Computed values

At the PBEsol level, a single Mo atom adsorbed on bare Si(100) in the p(2×2) asymmetric-dimer reconstruction (unreacted with the surface) (remark: the same calculation in r2SCAN+rVV10 missed its lab check) shows an adatom binding energy E$_{b}$, free-atom reference (positive = bound) of 5.61 eV. According to PBEsol, a lone tungsten adatom on otherwise adsorbate-free β-Mo$_{2}$N(001) (unreacted with the surface) (remark: the same calculation in r2SCAN+rVV10 missed its lab check; rests on an intact structure that is metastable against reacting with the surface) has an adatom binding energy E$_{b}$, free-atom reference (positive = bound) of 6.37 eV. According to rev-vdW-DF2, a single Ru adatom on α-cristobalite SiO2(101) with 4.9 Si-CH3 per nm² (unreacted with the surface) (remark: the same calculation in r2SCAN+rVV10 missed its lab check; rests on an intact structure that is metastable against reacting with the surface) has an adatom binding energy E$_{b}$, free-atom reference (positive = bound) of 0.91 eV. At the r²SCAN+rVV10 level, an isolated Ag adatom on H-covered Ru(0001) (1 ML H, fcc sites) (unreacted with the surface) (remark: this method missed its lab check) shows an adatom binding energy E$_{b}$, free-atom reference (positive = bound) of 2.00 eV. According to r²SCAN+rVV10, a single Mg adatom on monolayer WSe$_{2}$ (unreacted with the surface) (remark: this method missed its lab check) has an adatom binding energy E$_{b}$, free-atom reference (positive = bound) of 0.26 eV. At the RPBE level, a single Co atom adsorbed on clean TiN(111) with Ti as the outermost layer (unreacted with the surface) (remark: the same calculation in r2SCAN+rVV10 missed its lab check; the slab's magnetism may be an artefact) shows an adatom binding energy E$_{b}$, free-atom reference (positive = bound) of 3.96 eV. At the HSE06+D3(BJ)//r²SCAN+rVV10 level, a single Bi atom adsorbed on clean AlN(10$\bar{1}$0) (unreacted with the surface) (remark: the same calculation in r2SCAN+rVV10 missed its lab check) shows an adatom binding energy E$_{b}$, free-atom reference (positive = bound) of 2.31 eV. At the PBEsol level, Ti on 1L 1T-HfS$_{2}$ (one adsorbed atom) (unreacted with the surface) (remark: the same calculation in r2SCAN+rVV10 missed its lab check) shows an adatom binding energy E$_{b}$, free-atom reference (positive = bound) of 5.33 eV. At the r²SCAN+rVV10 level, Ru/W$_{2}$N(001) (single adatom, clean surface, tetragonal β-Mo$_{2}$N structure type) (unreacted with the surface) (remark: this method missed its lab check; rests on an intact structure that is metastable against reacting with the surface; the slab's magnetism may be an artefact; the surface is metastable, as it has a lower form) shows an adatom binding energy E$_{b}$, free-atom reference (positive = bound) of 5.63 eV. According to HSE06+D3(BJ)//r²SCAN+rVV10, a single Co adatom on chlorinated monoclinic HfO2(-111), with 2.3 terminal Cl and 6.9 bridging Cl per nm² (including reactions with the surface) (remark: the same calculation in r2SCAN+rVV10 missed its lab check; it reacts with the surface, and a lower structure may well be missing; the program warned about an electronic state) has an adatom binding energy E$_{b}$, free-atom reference (positive = bound) of 1.82 eV. At the rev-vdW-DF2 level, a single Ir adatom on bare α-Al2O3(0001) (unreacted with the surface) (remark: the same calculation in r2SCAN+rVV10 missed its lab check) shows an adatom binding energy E$_{b}$, free-atom reference (positive = bound) of 2.34 eV. According to r²SCAN+rVV10, a single Cu adatom on bare RuAl(110) (unreacted with the surface) (remark: this method missed its lab check; the program warned about an electronic state; the slab's magnetism may be an artefact) has an adatom binding energy E$_{b}$, free-atom reference (positive = bound) of 3.47 eV. At the r²SCAN+rVV10 level, a single Au adatom on 4H-SiC(0001), with one H on each top Si atom (including reactions with the surface) (remark: this method missed its lab check; it reacts with the surface, and a lower structure may well be missing) shows an adatom binding energy E$_{b}$, free-atom reference (positive = bound) of 1.27 eV. According to RPBE, an Al monomer on Rh(111) (unreacted with the surface) (remark: the same calculation in r2SCAN+rVV10 missed its lab check) has an adatom binding energy E$_{b}$, free-atom reference (positive = bound) of 3.96 eV. At the RPBE level, an In monomer on Cu(100) (unreacted with the surface) (remark: the same calculation in r2SCAN+rVV10 missed its lab check) shows an adatom binding energy E$_{b}$, free-atom reference (positive = bound) of 2.29 eV. According to HSE06+D3(BJ)//r²SCAN+rVV10, a lone titanium adatom on otherwise adsorbate-free β-Si$_{3}$N$_{4}$(0001) (including reactions with the surface) (remark: the same calculation in r2SCAN+rVV10 missed its lab check; it reacts with the surface, and a lower structure may well be missing; the surface is metastable, as it has a lower form) has an adatom binding energy E$_{b}$, free-atom reference (positive = bound) of 6.34 eV.